DFT results

Q: What does rev-vdW-DF2 give for SiHOC(CH3)(CHC(CH3)(O)) adsorbed on the Rh(100) surface (remark: this method missed its lab check; some starts fell apart, so it may be short-lived)?
A: The formation energy (gas-phase reference states: CH4, H2O, SiH4, H2) is 1.53 eV.

Q: What does DFT-r2SCAN give for F on O's site in amorphous In-Ga-Zn oxide (In:Ga:Zn = 2:3:1) (at an O site originally bonded to Ga at 1.86 Å, Ga at 2.06 Å, In at 2.20 Å, In at 2.23 Å, Fermi level at the conduction band minimum, against ½F2 and ½O2) (remark: a learned potential made the glass; not checked against measurements; one site in one model)?
A: The E_f (q = +1) is -0.29 eV.

Q: What does rev-vdW-DF2 give for CCHCO adsorbed on the Ir(100) surface (remark: this method missed its lab check)?
A: The formation energy taking CH4(g), H2O(g) and H2(g) as reference states is 3.40 eV.

Q: What does RPBE//rev-vdW-DF2 give for SiHI2/C54-TiSi2(111) (Si-terminated, Si precoverage 8.8 nm⁻²) (surface cell area 1.36 nm²) (remark: the same calculation in rev-vdW-DF2 missed its lab check on clean surfaces)?
A: The formation energy taking HI(g), SiH4(g) and H2(g) as reference states is -1.39 eV and the change in adsorption energy relative to the clean surface (positive = weaker binding) is 0.08 eV.

Q: What does DFT-r2SCAN give for an O vacancy near an interface of the HfO2/SiO2/Si(001) stack (0.1 Å into the amorphous SiO2 from interface 3, the second interface of SiO2 with HfO2, at a site bonded to 3 Hf, Fermi level at the VBM of Si, against O2 molecules) (remark: one site in one model; not checked against measurements)?
A: The E_f (q = +1) is 6.08 eV and the E_f (q = 0) is 6.23 eV.

Task: estimate the RPBE//rev-vdW-DF2 result for Ti(CH3)Cp2 adsorbed on N/Ti-terminated TiN(100) (remark: the same calculation in rev-vdW-DF2 missed its lab check).
Answer: formation energy with Ti(s), CH4(g) and H2(g) as reference states 13.35 eV

Task: estimate the HISS result for W replacing Ga near the interface of an amorphous HfO2 layer on amorphous InGa3Zn2O8 (0.9 Å into the amorphous InGa3Zn2O8 from interface 2, at a site bonded to 4 O, Fermi level at the VBM of amorphous InGa3Zn2O8, against bcc W and α-Ga) (remark: one site in one model; includes a wider rearrangement of the stack; a hybrid's energy for a metal is a doubtful reference; not checked against measurements).
Answer: E_f (q = +2) -5.51 eV